First-principles data

Er at a substitutional site in cubic diamond (C) (μ_Er = 0 eV and μ_C = 0 eV, referenced to the elements) was studied in r2SCAN with HSE06 band edges (remark: not converged with the cell's size; the defect may not keep this charge in a larger cell; an unsure finite-size correction; the guest's 4f shell is frozen; not checked against measurements), where its formation energy in the +3 charge state with the Fermi level at the valence band maximum equals 15.20 eV.